Task: estimate the HSE06 result for the (010) face of orthorhombic Ca2NiCuSn4 (space group Amm2, #38) (4.4 Å thick).
Answer: calculated band gap 0.0 eV